At the vdW-DF2 level, dry ice (carbon dioxide) shows a lowest ω_opt(Γ) (< 0 if imaginary) of 71.82 cm⁻¹.

According to GGA-PBEsol, Sr3Ti2ZrO9 [P-3m1, No. 164] (+2.4% biaxial strain in the (0001) plane, other dimensions held) has a lowest ω_opt(Γ) (< 0 if imaginary) of -123.2 cm⁻¹, an orientationally averaged electronic relative permittivity εr,∞ of 5.696, a long-wavelength index of refraction (isotropic average) of 2.387 and a linear birefringence (e-ray index minus o-ray index) of -0.023.